Computed values

D023 ZrAl3 in I4/mmm, (100) surface, 10.0 Å film
functional: PBE
work function: 4.3 eV
expt.: ZrAl3 (phase not stated): work function = 3.31 eV (1400 K, approximate)

3R-MoSe2 in R3m, sheet, 4 layers
functional: LDA
remark: doubtful
E_vac − E_VBM: 5.1 eV

tetragonal ThPd2Si2 in No. 139, (1 0 0) surface plane, 8.4 Å slab
functional: PBEsol
surface energy: 1.9 J/m2

monoclinic ZrTiGe2Si2 in No. 5
functional: PBE
volume: 16 A^3/atom

orthorhombic KIF4 in No. 69, S(I) defect, substitution level 1/4
functional: r2SCAN
total spin magnetic moment of the cell: 1 μ_B
largest on-site spin moment: 0.428 μ_B

hexagonal In2SeS in No. 187, Hg(In) defect (next to 1 In and 3 Se), x_Hg = 25%
functional: PBE+D3(BJ)
cell parameter a: 3.971 Å
unit-cell parameter c: 15.87 Å
per-atom volume change ΔV/V0: -1.280 %

monoclinic HfZrSeS5 in No. 6, atomically thin sheet, 1-layer-thick film
functional: HSE06@PBE
remark: doubtful
E_vac − E_VBM: 6.2 eV

tetragonal TaMoGe2Si2 in No. 109
functional: PBE
volume: 15 A^3/atom

trigonal Ru2PtAg in No. 156, Au(Ru) defect (site 5 of 6), x_Au = 5.56%
functional: PBEsol
mean density of states in a window of roughly ±0.4 eV centred on EF: 0.740 states/eV per atom

rhombohedral MgCu3 in No. 166
functional: PBEsol
E_f: 0.1 eV/atom

2H-AlP, neutral V(P) defect, periodic cell with 36 atoms
functional: LDA
calculated widest gap in the density of states around EF: 1.081 eV
calculated gap between the highest occupied and lowest unoccupied levels: 0.000 eV
expt.: undoped AlP (phase not stated): band gap = 2.45 eV (approximate)

orthorhombic SnGeSi6O16 in No. 69
functional: PBE+D3(BJ)
calculated energy gap: 3.3 eV

WMoTeSe3 in P1, Sb substituting for Se (site 3 of 6), 1 in 12
functional: r2SCAN+rVV10
cell parameter a: 3.378 Å
length of lattice vector b: 5.796 Å
unit-cell parameter c: 13.99 Å
avg. dopant–NN distance (3 neighbors): 2.750 Å
per-atom volume change ΔV/V0: 0.842 %

trigonal TaWMoN3 in No. 156, vanadium on the W site, substitution level 1/4
functional: PBEsol
mean density of states in a window of roughly ±0.4 eV centred on EF: 0.452 states/eV per atom

A15 Nb3Ga, Pb(Ga) defect, substitution level 1/8
functional: PBEsol
mean density of states in a window of roughly ±0.4 eV centred on EF: 1.223 states/eV per atom

Sn3Se4S2 in P-1
functional: r2SCAN+D3(BJ)
E_f: -0.5 eV/atom

1T-TiTe2 in No. 164, atomically thin sheet, 1-layer-thick film
functional: r2SCAN+D3(BJ)
mean density of states in a window of roughly ±0.2 eV centred on EF: 0.414 states/eV per atom

matlockite (PbFCl) in No. 129, (1 0 0) surface plane, 4.1 Å slab
functional: PBE
surface energy: 0.2 J/m2

BaTaNb2O6 in Amm2, neutral O vacancy (next to 2 Nb and 2 Ta), 30-atom cell
functional: r2SCAN
mean density of states in a window of roughly ±0.4 eV centred on EF: 0.304 states/eV per atom

monoclinic Be2BrCl3 in No. 8
functional: HSE06@PBE
calculated energy gap: 7.4 eV

BaMn2P2, film with its surfaces parallel to the (101) planes, approximately 7 Å thick, with Sb on the outermost P sites
functional: PBEsol
work function: 4.3 eV

hexagonal Be in No. 194, neutral B(i) defect, 72-atom host supercell, chemical potentials taken from the elemental phases
functional: r2SCAN
remark: doubtful
defect formation energy: 3.8 eV

rhombohedral InAlS3 in No. 161, Cd(In) defect, substitution level 1/6
functional: PBEsol
remark: doubtful: the moment doesn't fit the electron count, so bands are partly filled on this k-mesh
calculated widest gap in the density of states around EF: 1.293 eV
calculated gap between the highest occupied and lowest unoccupied levels: 0.000 eV

tetragonal Hf3ZrO8 in No. 121, neutral Li(i) defect, periodic cell with 24 atoms
functional: mBJ
total spin magnetic moment of the cell: 1 μ_B
largest on-site spin moment: 0.266 μ_B

trigonal TaWSe2Te2 in No. 156, neutral Ta(i) defect, 24-atom host supercell, chemical potentials taken from the elemental phases
functional: rev-vdW-DF2
defect formation energy: 2.9 eV

8H-SiC
functional: PBE
cell parameter a: 3.095 Å
unit-cell parameter c: 20.24 Å
expt.: a = 3.079, c = 20.147 Å (8H)

cubic AuGe2 in No. 225, (3 1 1) surface plane, 9.3 Å slab
functional: PBEsol
mean density of states in a window of roughly ±0.2 eV centred on EF: 0.334 states/eV per atom

orthorhombic LaSO in No. 64, (1 1 0) surface plane, 8.0 Å slab
functional: PBEsol+D3(BJ)
remark: doubtful: it includes the strain energy of another functional's geometry
surface energy: 1.3 J/m2

InTaS2Se2 in P21/c, (001) surface, 6.3 Å film
functional: SevenNet-0 (machine-learned potential)
surface energy: 0.0 J/m2

tetragonal ZrCuSiP in No. 129, (1 0 0) surface plane, 3.6 Å slab
functional: LDA
mean density of states in a window of roughly ±0.2 eV centred on EF: 0.420 states/eV per atom

monoclinic HfO2 in No. 14, (0 1 0) surface plane, 10.3 Å slab
functional: PBE0@PBE
CBM depth below vacuum: 1.2 eV
expt.: HfO2 (phase not stated): electron affinity = 2.7 eV

InSe, sheet
functional: r2SCAN+D4
effective mass of electrons: 0.20 m_e